{"compound": "monoclinic zirconium trisulfide", "space_group": "P2₁/m", "system": "Zr-site Mg, substituted fraction x = 1/8", "method": "r2SCAN0", "theoretical gap between the highest occupied and lowest unoccupied levels [eV]": 2.015, "M_tot per cell [μB]": 2, "largest local magnetic moment (spin contribution) [μB]": 0.358}
{"compound": "monoclinic Pb₂As₃O₆Br", "space_group": "P2₁/m", "system": "As-site Sn (site 1 of 3), substituted fraction x = 1/12", "method": "r2SCAN0", "theoretical gap between the highest occupied and lowest unoccupied levels [eV]": 2.586, "M_tot per cell [μB]": 1, "largest local magnetic moment (spin contribution) [μB]": 0.374}
{"compound": "trigonal Hf₂TiS₂Se₄", "space_group": "P3m1", "method": "LDA", "theoretical gap between the highest occupied and lowest unoccupied levels [eV]": 0.000}
{"compound": "2H-zinc sulfide", "system": "Zn-site Cr, 12.5% Cr-doped", "method": "HSE06", "theoretical gap between the highest occupied and lowest unoccupied levels [eV]": 1.613, "M_tot per cell [μB]": 4, "largest local magnetic moment (spin contribution) [μB]": 3.469}
{"compound": "triclinic In₂Al₄PSb₅", "space_group": "P1", "system": "neutral vacant Sb site (site 1 of 5), 24-atom supercell", "method": "MS1", "theoretical gap between the highest occupied and lowest unoccupied levels [eV]": 0.000}
{"compound": "Cu2ZnSnSe4", "space_group": "I-42m", "method": "HSE06", "theoretical gap between the highest occupied and lowest unoccupied levels [eV]": 0.638}
{"compound": "monoclinic Ca₂AlBiO₆", "space_group": "P2₁/c", "system": "Bi-site Sn, substituted fraction x = 1/4", "method": "LDA", "theoretical gap between the highest occupied and lowest unoccupied levels [eV]": 0.000}
{"compound": "cubic nickel orthosilicate", "space_group": "Fd3̄m", "system": "Ni-site W, 12.5% W-doped", "method": "HSE06", "theoretical gap between the highest occupied and lowest unoccupied levels [eV]": 1.138, "M_tot per cell [μB]": 16}